DFT results

r2SCAN meta-GGA predicts that monoclinic C13H11Br2N2Sb (Cm) (+1.6% (001) biaxial strain, out-of-plane dimension fixed) has a mean distance to the nearest neighbour of 1.292 Å, a shortest distance from Br to its first shell of neighbours of 2.728 Å and a longest distance from Br to its first shell of neighbours of 3.043 Å. r2SCAN meta-GGA gives tetragonal HfCuSiAs (P4/nmm) (+2.25% [001]/[100] shear strain) a mean distance to the nearest neighbour of 2.559 Å, a shortest distance from Cu to its first shell of neighbours of 2.478 Å and a longest distance from Cu to its first shell of neighbours of 2.582 Å. GGA-PBEsol predicts that orthorhombic Lu9ZnGa2 (Cmmm) (cell parameters taken from Y9ZnGa2) has a mean distance to the nearest neighbour of 3.167 Å and a mean distance from the Lu site to its first shell of neighbours of 3.345 Å. r2SCAN meta-GGA gives TaAl2O4 (Imma) (on the lattice of TaGa2O4) a mean distance to the nearest neighbour of 1.830 Å and a mean distance from the Al site to its first shell of neighbours of 2.157 Å. GGA-PBEsol predicts that rhombohedral KInSe2 (R-3m) (cell parameters taken from AgInSe2) has a mean distance to the nearest neighbour of 2.734 Å and a mean distance from the K site to its 6 nearest neighbours of 2.909 Å. GGA-PBEsol gives orthorhombic RuRhNiAg (Cmm2) (cell parameters taken from RuRhNiCu) a mean distance to the nearest neighbour of 2.431 Å and a mean distance from the Ag site to its 10 nearest neighbours of 2.627 Å. r2SCAN meta-GGA gives rhombohedral LiScPb2O6 (R3) (cell parameters taken from LiTiPb2O6) a mean distance to the nearest neighbour of 2.086 Å and a mean distance from the Sc site to its 6 nearest neighbours of 2.127 Å. r2SCAN meta-GGA predicts that AgC5N6H3 (P21/c) (+2.4% uniaxial strain along [001], other dimensions held) has a mean distance to the nearest neighbour of 1.291 Å, a shortest distance from H to its first shell of neighbours of 1.082 Å and a longest distance from H to its first shell of neighbours of 1.085 Å.